Calculated properties

vdW-DF2 gives TaCl5/Al(111), clean surface (not dissociated, surface concentration 0.91E14 cm-2) (remark: the slab relaxes otherwise than in r2SCAN+rVV10) a shortest bond from adsorbate Ta to surface Al of 2.76 Å.